According to DFT (r2SCAN), PrMgPt (P-62m) has a mean Bader charge (Pr) of 1.41 e, a mean Bader charge (Mg) of 1.39 e and a mean Bader charge (Pt) of -2.80 e. At the DFT (r2SCAN) level, CuZnF₆ (R3̄, no. 148) shows a states at the Fermi level per eV per atom of its element (Cu 3d) of 0.43, a states at the Fermi level per eV per atom of its element (Zn 3d) of 0.23 and a states at the Fermi level per eV per atom of its element (F 2p) of 0.22. At the DFT (r2SCAN) level, Ag₆Si₂O₇ (C2/m, no. 12) shows a hole mass (along b) of 1.6 m_e, a hole mass (at 16° from [101]) of 1.9 m_e and a hole mass (at 5° from [10−1]) of 3.8 m_e. According to r2SCAN+rVV10, SrLaRh (R3̄m, no. 166) has an interband ε2 (0.5 eV) of 46, an interband ε2 (0.75 eV) of 31, an interband ε2 (1 eV) of 26, an interband ε2 (1.25 eV) of 21, an interband ε2 (1.5 eV) of 17 and an interband ε2 (2 eV) of 12. At the DFT (r2SCAN) level, Mg₄AuGa₃ (P4/mmm, no. 123) shows a states at Fermi level with spin-orbit coupling of 0.29 per eV per atom. At the DFT (r2SCAN) level, RhNb₃Te₆ (P6₃22, no. 182) shows a states at the Fermi level of 0.68 per eV per atom. According to r2SCAN+U, quadruple perovskite TmCu₃Mn₄O₁₂ (remark: 4f levels left out) has a computed whole band gap of the insulating spin of 2.46 eV. At the r2SCAN+U level, cubic perovskite LaNiO₃ shows a states at the Fermi level per eV per atom of its element (La 5d) of 0.002, a states at the Fermi level per eV per atom of its element (La 4f) of 0.002, a states at the Fermi level per eV per atom of its element (Ni 3d) of 0.15 and a states at the Fermi level per eV per atom of its element (O 2p) of 0.11. At the DFT (r2SCAN) level, Yb₃Si₅ (P6̄2m, no. 189) shows a permittivity at 633 nm (ε1) of 5.4 and a permittivity at 633 nm (ε2) of 18. According to r2SCAN+rVV10, C₄H₄MnN₈O₂ (P2₁/c, no. 14) has a mean Bader basin volume (Mn) of 9.4 Å³, a mean Bader basin volume (C) of 9.8 Å³, a mean Bader basin volume (O) of 13.4 Å³, a mean Bader basin volume (N) of 12.9 Å³ and a mean Bader basin volume (H) of 4.8 Å³. According to DFT (r2SCAN), Sc₃InP (Pm3̄m, no. 221) has a nearest neighbours (Sc–P) of 2.44 Å and a nearest neighbours (Sc–In) of 3.45 Å. According to DFT (r2SCAN), K3Ba2RuO6 (C2/m) has an electron mass (along a) of 4.0 m_e.